Simulation summary

amorphous silicon oxycarbide with 9% C and no H (modelled as Si42C10O64), reaction Si-C + CH3OH → Si-OCH3 + H-C of one molecule with one Si-C bond, at one 1.94 Å bond picked for a low transition state, with the attacked Si bonded to 3 O and 1 C, and the leaving C to 4 Si at angles of 106°, 110° and 114° to the bond, in the product by r2SCAN+rVV10 (remark: the glass is a bond-switching model) -> Si–C distance for the scissile bond (attacked to departing atom) 3.21 Å, Si–O_mol distance at the attacked Si 1.64 Å, interatomic distance between the reacting molecule's O and the migrating H 2.30 Å, d(C_leaving–H_transferred) 1.08 Å